Computed values

formula, system, functional, remark, O K-edge absorption onset at a cross section of 0.25 Mb [eV], O K-edge XAS centroid (528–548 eV) [eV], energy of the 1st of 3 peaks in the oxygen K-edge X-ray absorption spectrum [eV], O K-edge photoabsorption peak location (no. 2 of 3) [eV], energy of the 3rd of 3 absorption maxima at the oxygen K edge [eV]
"InGaZnO4 (amorphous, quench rate = 3 K/ps)", "O atom (neighbours Ga at 1.88 Å (which has 4 O), Ga at 1.89 Å (3 O), Ga at 1.92 Å (4 O); 3.01 Å from the defect) at an O vacancy (charge 0; the missing O was bonded to 1 In and 2 Ga; nearest metals Ga at 1.7 Å, In at 1.9 Å, Ga at 2.4 Å, In at 3.3 Å and Ga at 3.4 Å), 1 eV broadening applied, energy calibrant: measured ZnO peak", LAK with a full core hole on r2SCAN geometries, such values missed their lab check; a learned potential made the glass, 532.46, 538.87, 535.7, 537.5, 538.9